Simulation summary

ScAlCO (R-3m) by r2SCAN meta-GGA => scandium phonon band centre 257 cm^-1, aluminum phonon band centre 394 cm^-1, carbon phonon band centre 583 cm^-1, oxygen phonon band centre 446 cm^-1